[r²SCAN+rVV10] clean rhodium (111) surface, reaction BH3 → BH2* + H* (dissociative adsorption), 0.99 nm² surface cell (remark: other bonds change too; r2SCAN+rVV10's magnetism here may be an artefact; the saddle covers only a later part of the step): ΔZPE‡ (transition state minus adsorbed state) = -0.06 eV, change in the transition-state energy on including ZPE, versus separated reactants = -0.05 eV
[r²SCAN+rVV10] otherwise clean (001) surface of InAs in the β2(2×4) structure, reaction H2(g) + CH3* → H* + CH4(g) (exchange with a surface group; the molecule's H atom bonds to the surface group's C atom, and the rest of the molecule stays on the surface) at a surface In atom at the trench's edge, H* on an As next to the site, 2.96 nm² cell: ΔZPE‡ (transition state minus adsorbed state) = 0.00 eV, change in the transition-state energy on including ZPE, versus separated reactants = 0.06 eV, change in the pre-reaction adsorption energy on including ZPE = 0.06 eV, difference in zero-point energy between the separated products and the separated reactants (products minus reactants) = 0.14 eV
[r²SCAN+rVV10] β-Si3N4(0001) with 6.0 NH2 and 6.0 NH per nm², reaction N-ZrCl(NH2)2* + NH3 → N-Zr(NH2)3* + HCl (co-reactant's ligand exchange; following N-H* + ZrCl4 → N-ZrCl3* + HCl and then N-ZrCl3* + NH3 → N-ZrCl2(NH2)* + HCl and then N-ZrCl2(NH2)* + NH3 → N-ZrCl(NH2)2* + HCl; the grafted Zr is bonded to one N and three NH2 of the surface), 1.50 nm² cell: zero-point correction to the barrier height measured from the adsorbed reactants = 0.01 eV, vibrational zero-point contribution to the saddle-point energy relative to the reactants at infinite separation = 0.08 eV, vibrational zero-point contribution to the adsorption energy ΔE_ads in the pre-reaction complex = 0.07 eV, ΔZPVE from isolated reactants to isolated products = -0.11 eV
[r²SCAN+rVV10] clean Si(001)-2×1 terminated by a monolayer of As, reaction Ga (adatom) + As (top layer) → Ga (top layer) + As (adatom) (an adatom's exchange into the top layer), 2.36 nm² surface cell: zero-point correction to the activation barrier = -0.01 eV, change in the calculated reaction energy on including ZPE = 0.00 eV
[r²SCAN+rVV10] otherwise adsorbate-free InP(110) surface, reaction Ga(C2H5)2* → GaC2H5* + H* + C2H4(g) (β-hydride elimination; the group's β H atom goes to a surface In atom that is bonded to its site) at two bonded surface atoms (In-H and P-Ga(C2H5)2), 1.47 nm² surface cell: zero-point vibrational correction to Ea, from the start of the path = -0.16 eV, zero-point vibrational contribution to the energy of reaction to the separated products = -0.21 eV
[r²SCAN+rVV10] LaF3(0001), ligand transfer F* + Zn(C2H5)2 → C2H5* + ZnF(C2H5), which hands C2H5 to a top La atom (originally bonded to 9 F), 1.33 nm² cell: zero-point energy correction to the activation barrier, relative to the adsorbed state = -0.06 eV, difference in zero-point vibrational energy between the transition state and the separated reactants = -0.02 eV, ZPE contribution to the adsorption energy of the unreacted adsorbed state = 0.04 eV, reaction ZPE change, ΔZPE_rxn (separated products minus separated reactants) = 0.00 eV
[r²SCAN+rVV10] diamond(111):H at one monolayer, one H bonded to each outermost C atom, etch step (*C)3CH + HCl(g) → (*C)3CCl + H2(g) (HCl replacing H), 0.88 nm² surface cell (remark: the saddle may be that of another motion): ΔZPE‡ (relative to the adsorbed state) = -0.18 eV, transition-state ZPVE relative to that of the separated reactants = -0.18 eV
[r²SCAN+rVV10] clean Ge(111)-(2×2) adatom reconstruction, reaction Sb(CH3)3(g) → Sb(CH3)2* + CH3* (dissociative adsorption; Sb(CH3)2 goes to the Ge adatom and CH3 to the Ge rest atom) at an adatom and the nearest rest atom (bare Ge and bare Ge), 1.66 nm² surface cell (remark: its electronic state is in doubt): ΔZPE‡ (transition state minus adsorbed state) = -0.05 eV, change in the transition-state energy on including ZPE, versus separated reactants = -0.02 eV
[r²SCAN+rVV10] hydroxylated α-Al₂O₃(0001) with 15.3 bridging OH per nm², reaction O-H* + SiH3Cl → O-SiH3* + HCl (first ligand exchange), 1.37 nm² supercell: zero-point correction to the barrier height measured from the adsorbed reactants = -0.01 eV, vibrational zero-point contribution to the saddle-point energy relative to the reactants at infinite separation = 0.03 eV, vibrational zero-point contribution to the adsorption energy ΔE_ads in the pre-reaction complex = 0.05 eV, ΔZPVE from isolated reactants to isolated products = -0.09 eV
[r²SCAN+rVV10] amorphous SiO2 with 4.1 OH per nm², reaction O-H* + O-SnI3* → (O)2SnI2* + HI (later ligand exchange; following O-H* + SnI4 → O-SnI3* + HI; the grafted Sn is bonded to one O of the surface), 1.45 nm² cell (remark: one patch of a glass that a learned potential made): zero-point correction to the activation barrier = -0.16 eV, ΔZPE (reactants → separated products) = -0.16 eV
[r²SCAN+rVV10] clean mixed-dimer GaP(001)-2×4, reaction H2O(g) → OH* + H* (dissociative adsorption; OH goes to the Ga atom and H to the P atom) at the two atoms of one dimer (bare Ga and bare P), 2.36 nm² supercell: zero-point correction to the barrier height measured from the adsorbed reactants = -0.15 eV, vibrational zero-point contribution to the saddle-point energy relative to the reactants at infinite separation = -0.07 eV, vibrational zero-point contribution to the adsorption energy ΔE_ads in the pre-reaction complex = 0.08 eV, ZPE(product) − ZPE(separated reactants) = -0.01 eV
[r²SCAN+rVV10] hydroxylated monoclinic ZrO2(-111), with 4.5 bridging OH per nm², reaction O-H* + Zr(MeCp)2Me(OMe) → O-Zr(MeCp)2Me* + MeOH (first ligand exchange), 1.33 nm² cell: zero-point correction to the barrier height measured from the adsorbed reactants = -0.12 eV, vibrational zero-point contribution to the saddle-point energy relative to the reactants at infinite separation = -0.10 eV, ΔZPVE from isolated reactants to isolated products = -0.04 eV
[r²SCAN+rVV10] clean tungsten (110) surface, reaction F* + SiMe3* → SiMe3F (ligand's removal by a reducing agent's fragment; following SiMe3F → SiMe3* + F*; the grafted Si is bonded to three W of the surface), 1.13 nm² surface cell: zero-point correction to the activation barrier = -0.03 eV
[r²SCAN+rVV10] hydroxylated monoclinic HfO2(-111), with 2.3 terminal OH and 2.3 bridging OH per nm², reaction CoCp(CO)2 → Co(C5H5)(CO)* + CO (neutral ligand's displacement), 1.31 nm² cell (remark: its electronic state is in doubt): ΔZPE‡ (transition state minus adsorbed state) = -0.10 eV, change in the transition-state energy on including ZPE, versus separated reactants = -0.05 eV
[r²SCAN+rVV10] amorphous Si₂N₂O terminated with 1.7 NH₂, 3.4 OH and 3.4 NH groups per nm², etch step (*N)(*O)2SiF + HF(g) → (*N)(*O)SiF2 + *OH (HF breaking the Si-O back bond, with a neighbouring group of the surface as the proton's relay), reacting Si with initial Si–F 1.59 Å, Si–O 1.62 and 1.62 Å and Si–N 1.70 Å, 1.62 Å bond cleaved, 1.18 nm² supercell (remark: one patch of a glass that a learned potential made; one site of one small amorphous model; the saddle may be that of another motion; the surface is metastable, as it has a lower form): ΔZPE‡ (relative to the adsorbed state) = 0.03 eV, transition-state ZPVE relative to that of the separated reactants = 0.09 eV
[r²SCAN+rVV10] otherwise H-covered Si(110), reaction NH3(g) → NH2* + H* (dissociative adsorption) at two top atoms that face each other across a trough (bare Si and bare Si), 1.25 nm² cell: ΔZPE‡ (transition state minus adsorbed state) = -0.15 eV, change in the transition-state energy on including ZPE, versus separated reactants = -0.04 eV, change in the pre-reaction adsorption energy on including ZPE = 0.11 eV, difference in zero-point energy between the product and the separated reactants (product minus reactants) = -0.02 eV
[r²SCAN+rVV10] fluorinated wurtzite ZnO(10-10), with 11.9 F per nm², ligand transfer F* + AlF(CH3)2 → CH3* + AlF2(CH3), which hands CH3 to a top Zn atom (originally bonded to 4 F and 1 O), 1.34 nm² cell (remark: the surface is metastable, as it has a lower form): zero-point energy correction to the activation barrier, relative to the adsorbed state = 0.00 eV, difference in zero-point vibrational energy between the transition state and the separated reactants = 0.05 eV, ZPE contribution to the adsorption energy of the unreacted adsorbed state = 0.05 eV, reaction ZPE change, ΔZPE_rxn (separated products minus separated reactants) = 0.00 eV
[r²SCAN+rVV10] unpassivated clean InP(110) surface, reaction Bi (adatom) + P (top layer) → Bi (top layer) + P (adatom) (an adatom's exchange into the top layer), 1.47 nm² surface cell: zero-point correction to the activation barrier = -0.03 eV
[r²SCAN+rVV10] GaF3(01-12) at its fivefold site, ligand transfer F* + SiCl3(CH3) → Cl* + SiFCl2(CH3), which hands Cl to a top Ga atom (originally bonded to 5 F), 2.01 nm² cell: zero-point energy correction to the activation barrier, relative to the adsorbed state = 0.00 eV, difference in zero-point vibrational energy between the transition state and the separated reactants = 0.02 eV, ZPE contribution to the adsorption energy of the unreacted adsorbed state = 0.03 eV
[r²SCAN+rVV10] otherwise adsorbate-free InN(101̄0) surface, reaction NH3(g) + C2H5* → NH2* + C2H6(g) (exchange with a surface group; the molecule's H atom bonds to the surface group's C atom, and the rest of the molecule stays on the surface) at a surface In atom, H* on an N next to the site, 1.61 nm² cell: ΔZPE‡ (transition state minus adsorbed state) = -0.14 eV, change in the transition-state energy on including ZPE, versus separated reactants = -0.04 eV, change in the pre-reaction adsorption energy on including ZPE = 0.10 eV, difference in zero-point energy between the separated products and the separated reactants (products minus reactants) = 0.05 eV
[r²SCAN+rVV10] bare anatase TiO₂(001) surface, etch step CH3F(g) → CH3 (on 1 O) + F (on 1 Ti), with the surface's Ti-O parted (CH3F breaking its C-F bond), 1.28 nm² surface cell (remark: the saddle covers only a later part of the step; the surface is metastable, as it has a lower form): zero-point energy correction to the activation barrier, relative to the adsorbed state = -0.07 eV, difference in zero-point vibrational energy between the transition state and the separated reactants = 0.00 eV